{"compound": "SnSi6C3", "space_group": "Cm", "method": "r2SCAN meta-GGA", "energy of formation [eV/atom]": 0.50}
{"compound": "trigonal CoNiCu", "space_group": "P3m1, trigonal", "method": "MACE-MPA-0 (machine-learned potential)", "energy of formation [eV/atom]": 0.06}
{"compound": "Sc2B3N5", "space_group": "R3m", "method": "PET-OMAD-S (machine-learned potential)", "energy of formation [eV/atom]": -0.88}
{"compound": "orthorhombic PSbO4", "space_group": "Cmmm, orthorhombic", "method": "DFT (PBEsol)", "energy of formation [eV/atom]": -1.38}
{"compound": "orthorhombic TaZrTi2O8", "space_group": "Cmm2, orthorhombic", "method": "DFT (PBEsol)", "energy of formation [eV/atom]": -3.14}
{"compound": "TaMo3N2", "space_group": "C2/m", "method": "DFT-LDA", "energy of formation [eV/atom]": -0.73}
{"compound": "tetragonal NaPb2LaTi4O12", "space_group": "P-42m, tetragonal", "method": "revPBE", "remark": "doubtful: it includes the strain energy of another functional's geometry", "energy of formation [eV/atom]": -2.51}
{"compound": "orthorhombic MgCoGeO4", "space_group": "Imma, orthorhombic", "method": "DFT-LDA", "remark": "doubtful: it includes the strain energy of another functional's geometry", "energy of formation [eV/atom]": -2.03}
{"compound": "orthorhombic BiMn2NiO6", "space_group": "Cmcm, orthorhombic", "method": "PBE+U", "energy of formation [eV/atom]": -1.49}
{"compound": "cubic Mg2Ge", "measured": "formation enthalpy -115.2 kJ/mol, or -0.398 eV/atom (cubic, 298 K)", "method": "vdW-DF-cx", "energy of formation [eV/atom]": -0.30}
{"compound": "cubic Sc3TiN4", "space_group": "Pm-3m, cubic", "method": "DFT-LDA", "energy of formation [eV/atom]": -2.28}
{"compound": "orthorhombic BaSrZr2O6", "space_group": "Imm2, orthorhombic", "method": "MS2", "remark": "doubtful: it includes the strain energy of another functional's geometry", "energy of formation [eV/atom]": -3.46}
{"compound": "rhombohedral CdZn4O5", "space_group": "R3m, rhombohedral", "method": "r2SCAN meta-GGA", "remark": "doubtful: it includes the strain energy of another functional's geometry", "energy of formation [eV/atom]": -1.52}
{"compound": "In2AlGaP3As", "space_group": "Cm", "method": "PET-OMat-S (machine-learned potential)", "energy of formation [eV/atom]": -0.35}
{"compound": "monoclinic YSc2AlN4", "space_group": "C2, monoclinic", "method": "PET-OMat-S (machine-learned potential)", "energy of formation [eV/atom]": -1.60}
{"compound": "rock-salt YP", "space_group": "Fm-3m, cubic", "measured": "formation enthalpy -73.7 kcal/mol (NaCl type)", "method": "DFT (PBEsol)", "energy of formation [eV/atom]": -1.69}
{"compound": "monoclinic IrNi2GeSi2", "space_group": "Pm, monoclinic", "method": "AM05", "remark": "doubtful: it includes the strain energy of another functional's geometry", "energy of formation [eV/atom]": -0.48}
{"compound": "monoclinic Hf2ZrTiO8", "space_group": "P2, monoclinic", "method": "DFT (PBE)", "energy of formation [eV/atom]": -3.40}
{"compound": "trigonal SnGe", "space_group": "P-3m1, trigonal", "method": "DFT (PBEsol)", "energy of formation [eV/atom]": 0.03}
{"compound": "L11 NiCu", "method": "DFT (PBE)", "energy of formation [eV/atom]": 0.01}
{"compound": "spinel Ni3O4", "method": "r2SCAN meta-GGA", "energy of formation [eV/atom]": -0.97}
{"compound": "monoclinic Ge11Sn", "space_group": "Cm, monoclinic", "method": "PET-OMAD-S (machine-learned potential)", "energy of formation [eV/atom]": 0.02}
{"compound": "trigonal NaMgCrF6", "space_group": "P321, trigonal", "method": "PBE+U", "energy of formation [eV/atom]": -3.32}
{"compound": "Al2SiO5", "space_group": "C2/c", "measured": "Al2SiO5 (sillimanite, Pnma): formation enthalpy -2586.4 kJ/mol (298 K)", "method": "r2SCAN+D3(BJ)", "remark": "doubtful: it includes the strain energy of another functional's geometry", "energy of formation [eV/atom]": -3.22}